Computed values

1. CeB₆ (cerium hexaboride) (space group Pm3̄m, No. 221): r²SCAN maximum atom-resolved spin moment 0.747 μB [experimental value: ordered moment = 0.7 μB (CaB6 type, for Ce, 1.3 K)]
2. AgCrHfS4 (space group P2/m), +1.6% uniaxial strain along [100]: GGA-PBE maximum atom-resolved spin moment 2.646 μB